Simulation summary

| Formula | Symmetry | Case | Functional | Remark | Substitution energy [eV] |
|---|---|---|---|---|---|
| Ti6IrPd | Pm-3 | Ag substituting for Ir, 1 in 4 | DFT-LDA | doubtful: it includes the strain energy of another functional's geometry | 2.06 |
| tetradymite-type Sb$_{2}$SeTe$_{2}$ | - | Bi substituting for Se ($\mathrm{Bi_{Se}}$), 1 in 7 | rVV10 | - | 1.50 |
| Li2AgTlCl6 | R3 | Sn substituting for Tl, 1 in 4 | r2SCAN meta-GGA | - | -0.59 |
| zircon gadolinium vanadate | - | Eu substituting for Gd ($\mathrm{Eu_{Gd}}$), 1 in 6 | BEEF-vdW | doubtful: it includes the strain energy of another functional's geometry | 2.03 |
| Pt$_{3}$In$_{4}$ | R-3m, No. 166 | Cd substituting for In ($\mathrm{Cd_{In}}$) (7-fold site), 1 in 16 | r²SCAN+SOC | doubtful: it includes the strain energy of another functional's geometry | 0.46 |
| La$_{4}$N$_{2}$Se$_{3}$ | C2/c, No. 15 | Sb substituting for Se ($\mathrm{Sb_{Se}}$) (14-fold site), 1 in 12 | r2SCAN meta-GGA | - | 3.51 |
| CsCl-type iron monosilicide | - | Bi substituting for Si ($\mathrm{Bi_{Si}}$), 1 in 16 | r²SCAN-L | doubtful: it includes the strain energy of another functional's geometry | 5.86 |
| SrMgZnGa$_{2}$ | I-4m2, No. 119 | Cd substituting for Ga ($\mathrm{Cd_{Ga}}$), 1 in 10 | r²SCAN+SOC | doubtful: it includes the strain energy of another functional's geometry | 0.59 |